DFT results

Y2Co2Zn (Immm); r2SCAN; ratio of the second-greatest to the greatest of the three principal plasma energies 0.84; share of sunlight that a flat surface absorbs 44 %; transmittance of daylight through a film 200 nm thick 0.00 %; plasmonic quality −ε1/ε2 at 555 nm 0.00; reflectance at 555 nm 51 %; contrast of the reflectance between polarisations at 555 nm 8 points
CrVAs2 (Pmc2_1, no. 26); r2SCAN (remark: only rough, in a semimetal); ratio of the second-greatest to the greatest of the three principal plasma energies 0.55
Hg2Ge2As3P (C2, no. 5); r²SCAN+rVV10 (remark: only rough, in a semimetal); ratio of the second-greatest to the greatest of the three principal plasma energies 0.63
Pt7Cu (Fm-3m); r2SCAN; ratio of the second-greatest to the greatest of the three principal plasma energies 1; share of sunlight that a flat surface absorbs 20 %; transmittance of daylight through a film 10 nm thick 19 %; plasmonic quality −ε1/ε2 at 532 nm 1.13; reflectance at 532 nm 75 %; contrast of the reflectance between polarisations at 532 nm 0 points
Bi2InSr (P4/mmm, no. 123); r2SCAN; ratio of the second-greatest to the greatest of the three principal plasma energies 1; share of sunlight that a flat surface absorbs 24 %; transmittance of daylight through a film 10 nm thick 27 %; plasmonic quality −ε1/ε2 at 633 nm 1.15; reflectance at 633 nm 76 %; contrast of the reflectance between polarisations at 633 nm 18 points
BaZn2Sn2 (P4/nmm); r2SCAN; ratio of the second-greatest to the greatest of the three principal plasma energies 1; share of sunlight that a flat surface absorbs 42 %; transmittance of daylight through a film 10 nm thick 18 %; plasmonic quality −ε1/ε2 at 800 nm 0.00; reflectance at 800 nm 49 %; contrast of the reflectance between polarisations at 800 nm 10 points
Ca2Al3Sn (R-3m); r2SCAN; ratio of the second-greatest to the greatest of the three principal plasma energies 0.97; share of sunlight that a flat surface absorbs 35 %; transmittance of daylight through a film 200 nm thick 0.00 %; plasmonic quality −ε1/ε2 at 555 nm 0.38; reflectance at 555 nm 58 %; contrast of the reflectance between polarisations at 555 nm 13 points
Ta5Ge3B (P63/mcm); r2SCAN; ratio of the second-greatest to the greatest of the three principal plasma energies 0.79; share of sunlight that a flat surface absorbs 41 %; transmittance of daylight through a film 200 nm thick 0.00 %; plasmonic quality −ε1/ε2 at 555 nm 0.00; reflectance at 555 nm 53 %; contrast of the reflectance between polarisations at 555 nm 2 points
AlNiCa2O5 (Ima2, no. 46); r2SCAN; ratio of the second-greatest to the greatest of the three principal plasma energies 0.79; share of sunlight that a flat surface absorbs 81 %; transmittance of daylight through a film 10 nm thick 77 %; plasmonic quality −ε1/ε2 at 633 nm 0.00; reflectance at 633 nm 23 %; contrast of the reflectance between polarisations at 633 nm 17 points
IrNdSi3 (I4mm, no. 107); r2SCAN; ratio of the second-greatest to the greatest of the three principal plasma energies 1; share of sunlight that a flat surface absorbs 44 %; transmittance of daylight through a film 200 nm thick 0.00 %; plasmonic quality −ε1/ε2 at 555 nm 0.00; reflectance at 555 nm 53 %; contrast of the reflectance between polarisations at 555 nm 15 points
MgZn2-type Re2Lu; r2SCAN; ratio of the second-greatest to the greatest of the three principal plasma energies 0.85; share of sunlight that a flat surface absorbs 37 %; transmittance of daylight through a film 200 nm thick 0.00 %; plasmonic quality −ε1/ε2 at 555 nm 0.27; reflectance at 555 nm 63 %; contrast of the reflectance between polarisations at 555 nm 3 points
ZnSiBi2 (I-42d, no. 122); r²SCAN+rVV10 (remark: only rough, in a semimetal); ratio of the second-greatest to the greatest of the three principal plasma energies 0.88
stannite copper cadmium tin selenide; r²SCAN+rVV10 (remark: only rough, in a semimetal); ratio of the second-greatest to the greatest of the three principal plasma energies 0.86
Ca3ZnSi2 (Pnma); r2SCAN; ratio of the second-greatest to the greatest of the three principal plasma energies 0.26; share of sunlight that a flat surface absorbs 54 %; transmittance of daylight through a film 10 nm thick 26 %; plasmonic quality −ε1/ε2 at 633 nm 0.00; reflectance at 633 nm 47 %; contrast of the reflectance between polarisations at 633 nm 3 points
rock-salt tin monotelluride; r²SCAN+rVV10 (remark: only rough, in a semimetal); ratio of the second-greatest to the greatest of the three principal plasma energies 1
In2Y2S (R-3m, no. 166); r2SCAN; ratio of the second-greatest to the greatest of the three principal plasma energies 1; share of sunlight that a flat surface absorbs 40 %; transmittance of daylight through a film 10 nm thick 36 %; plasmonic quality −ε1/ε2 at 633 nm 0.42; reflectance at 633 nm 59 %; contrast of the reflectance between polarisations at 633 nm 8 points
Ti3N (R-3c, no. 167); r2SCAN; ratio of the second-greatest to the greatest of the three principal plasma energies 0.70; share of sunlight that a flat surface absorbs 45 %; transmittance of daylight through a film 10 nm thick 22 %; plasmonic quality −ε1/ε2 at 633 nm 0.00; reflectance at 633 nm 53 %; contrast of the reflectance between polarisations at 633 nm 9 points
CoMn8 (I4/mmm, no. 139); r2SCAN; ratio of the second-greatest to the greatest of the three principal plasma energies 0.81; share of sunlight that a flat surface absorbs 47 %; transmittance of daylight through a film 10 nm thick 33 %; plasmonic quality −ε1/ε2 at 250 nm 0.348; reflectance at 250 nm 51 %; contrast of the reflectance between polarisations at 250 nm 1 points
AlMnCo2 (Fm-3m, no. 225); r2SCAN; ratio of the second-greatest to the greatest of the three principal plasma energies 1; share of sunlight that a flat surface absorbs 49 %; transmittance of daylight through a film 10 nm thick 23 %; plasmonic quality −ε1/ε2 at 633 nm 0.00; reflectance at 633 nm 44 %; contrast of the reflectance between polarisations at 633 nm 0 points
Cu8As (I4/mmm, no. 139); r²SCAN+rVV10; ratio of the second-greatest to the greatest of the three principal plasma energies 0.93; share of sunlight that a flat surface absorbs 26 %; transmittance of daylight through a film 10 nm thick 31 %; plasmonic quality −ε1/ε2 at 633 nm 1.04; reflectance at 633 nm 71 %; contrast of the reflectance between polarisations at 633 nm 1 points
SnMgHo (I4/mmm, no. 139); r2SCAN; ratio of the second-greatest to the greatest of the three principal plasma energies 1; share of sunlight that a flat surface absorbs 50 %; transmittance of daylight through a film 10 nm thick 27 %; plasmonic quality −ε1/ε2 at 633 nm 0.00; reflectance at 633 nm 44 %; contrast of the reflectance between polarisations at 633 nm 6 points
Nb2Ta2Ti (R-3m, no. 166); r2SCAN; ratio of the second-greatest to the greatest of the three principal plasma energies 1; share of sunlight that a flat surface absorbs 31 %; transmittance of daylight through a film 10 nm thick 33 %; plasmonic quality −ε1/ε2 at 633 nm 0.48; reflectance at 633 nm 56 %; contrast of the reflectance between polarisations at 633 nm 0 points
Pd7Se4 (P2_12_12, no. 18); r²SCAN+rVV10; ratio of the second-greatest to the greatest of the three principal plasma energies 0.81; share of sunlight that a flat surface absorbs 42 %; transmittance of daylight through a film 10 nm thick 30 %; plasmonic quality −ε1/ε2 at 633 nm 0.27; reflectance at 633 nm 56 %; contrast of the reflectance between polarisations at 633 nm 6 points
1T'-tantalum(IV) telluride; r²SCAN+D4; ratio of the second-greatest to the greatest of the three principal plasma energies 0.43; share of sunlight that a flat surface absorbs 57 %
Ga9Co3Tm2 (Cmcm, no. 63); r2SCAN; ratio of the second-greatest to the greatest of the three principal plasma energies 0.96; share of sunlight that a flat surface absorbs 47 %; transmittance of daylight through a film 10 nm thick 17 %; plasmonic quality −ε1/ε2 at 633 nm 0.00; reflectance at 633 nm 54 %; contrast of the reflectance between polarisations at 633 nm 7 points
Ga3Se (R-3m, no. 166); r²SCAN+rVV10; ratio of the second-greatest to the greatest of the three principal plasma energies 1; share of sunlight that a flat surface absorbs 28 %; transmittance of daylight through a film 10 nm thick 13 %; plasmonic quality −ε1/ε2 at 633 nm 0.39; reflectance at 633 nm 70 %; contrast of the reflectance between polarisations at 633 nm 3 points
Sc4BS3 (Cmmm, no. 65); r2SCAN; ratio of the second-greatest to the greatest of the three principal plasma energies 0.97; share of sunlight that a flat surface absorbs 60 %; transmittance of daylight through a film 10 nm thick 48 %; plasmonic quality −ε1/ε2 at 633 nm 0.00; reflectance at 633 nm 36 %; contrast of the reflectance between polarisations at 633 nm 6 points
Ni4Sc3Ge4 (Immm, no. 71); r2SCAN; ratio of the second-greatest to the greatest of the three principal plasma energies 0.77; share of sunlight that a flat surface absorbs 49 %; transmittance of daylight through a film 10 nm thick 22 %; plasmonic quality −ε1/ε2 at 633 nm 0.00; reflectance at 633 nm 50 %; contrast of the reflectance between polarisations at 633 nm 2 points
TaTe5 (Cmcm, no. 63); r2SCAN; ratio of the second-greatest to the greatest of the three principal plasma energies 0.81; share of sunlight that a flat surface absorbs 47 %; transmittance of daylight through a film 10 nm thick 31 %; plasmonic quality −ε1/ε2 at 633 nm 0.00; reflectance at 633 nm 52 %; contrast of the reflectance between polarisations at 633 nm 30 points
Th5Cu6 (Cmmm); r2SCAN; ratio of the second-greatest to the greatest of the three principal plasma energies 0.86; share of sunlight that a flat surface absorbs 30 %; transmittance of daylight through a film 10 nm thick 20.9 %; plasmonic quality −ε1/ε2 at 555 nm 0.80; reflectance at 555 nm 70 %; contrast of the reflectance between polarisations at 555 nm 2 points
PdMgSr (Pnma, no. 62); r2SCAN; ratio of the second-greatest to the greatest of the three principal plasma energies 0.91; share of sunlight that a flat surface absorbs 35 %; transmittance of daylight through a film 10 nm thick 38 %; plasmonic quality −ε1/ε2 at 633 nm 0.73; reflectance at 633 nm 65 %; contrast of the reflectance between polarisations at 633 nm 7 points
Ni9Mg2La (R-3m, no. 166); r2SCAN; ratio of the second-greatest to the greatest of the three principal plasma energies 1; share of sunlight that a flat surface absorbs 35 %; transmittance of daylight through a film 200 nm thick 0.00 %; plasmonic quality −ε1/ε2 at 555 nm 0.43; reflectance at 555 nm 63 %; contrast of the reflectance between polarisations at 555 nm 0 points